{"formula": "rhombohedral Cd2Mg2ZnSe5", "sg": "R3m", "xc": "LDA", "volume [Å³ per atom]": 26}
{"formula": "orthorhombic RbPS3", "sg": "Immm", "xc": "PBEsol", "volume [Å³ per atom]": 27}
{"formula": "IrCuAl3", "sg": "I4mm", "xc": "HSE06", "volume [Å³ per atom]": 14}
{"formula": "cubic TiFeCoGa", "sg": "F-43m", "xc": "vdW-DF2", "volume [Å³ per atom]": 13}
{"formula": "cubic LiTaIrAl", "sg": "F-43m", "case": "+4.5% isotropic strain within the (001) plane", "xc": "PBEsol", "volume [Å³ per atom]": 15}
{"formula": "hexagonal YNiAs", "sg": "P-6m2", "xc": "HISS", "volume [Å³ per atom]": 18}
{"formula": "monoclinic MgPb2SnTe3S", "sg": "Pm", "xc": "PET-OMat-S (machine-learned potential)", "volume [Å³ per atom]": 32}
{"formula": "triclinic In4SiGe3O14", "sg": "P1", "xc": "HSE06", "volume [Å³ per atom]": 13}
{"formula": "monoclinic Cs4Pt2S2TeSe", "sg": "Cm", "xc": "PET-OMat-S+D3(BJ) (machine-learned potential)", "volume [Å³ per atom]": 32}
{"formula": "stannite MgCu2SnS4", "xc": "MACE-MPA-0 (machine-learned potential)", "volume [Å³ per atom]": 21}
{"formula": "AcInS2", "sg": "P21/m", "xc": "r2SCAN", "volume [Å³ per atom]": 26}
{"formula": "D03 Cu3Al", "case": "-1% isotropic strain within the (111) plane", "xc": "HSE06", "volume [Å³ per atom]": 12}
{"formula": "orthorhombic Zr2O", "sg": "Pnnm", "xc": "HSE12s", "volume [Å³ per atom]": 16}
{"formula": "Ag2Pd3Zn", "sg": "P4/mmm", "xc": "HSE12", "remark": "doubtful: it relaxed to a cell whose proportions differ from the given one's by over 8%", "volume [Å³ per atom]": 16}
{"formula": "tetragonal LaTaGe", "sg": "P4/nmm", "xc": "HSE06", "volume [Å³ per atom]": 23}
{"formula": "tetragonal Ca6MgCd3Ga2", "sg": "I4mm", "xc": "r2SCAN-L", "volume [Å³ per atom]": 27}